Computed values

Cd4Se3Te (space group No. 38) by PET-OMat-S (machine-learned potential) → formation energy -0.57 eV atom⁻¹
galena (lead(II) sulfide) by RPBE (remark: doubtful: it includes the strain energy of another functional's geometry) → formation energy -0.47 eV atom⁻¹ [experiment: formation enthalpy -98.3 kJ/mol, or -0.509 eV/atom (cubic, 298 K)]